When the Sr$_2$HfTe$_4$(0 1 0) surface (Pbam) (13.1 Å film) is calculated with PET-OMAD-S (machine-learned potential), the surface energy per unit area is 0.47 J/m^2. We ran PBEsol on Pb$_2$GeO$_4$ (Fddd) and found that its enthalpy of formation is -1.41 eV/atom.